Calculated properties

crystal & system & theory & remark & top harmonic frequency among the H vibrations [cm⁻¹] & QTAIM charge of H [e] \\
\hline
an O vacancy holding one H in amorphous InGaZnO4 (cooled at 3 K/ps) & charge -1, with H bonded to In at 1.78 Å, Zn at 1.86 Å, and 2.67 Å from the nearest O & DFT-r2SCAN & a learned potential made the glass; this method's wavenumbers just missed their lab check & 1612 & -0.39 \\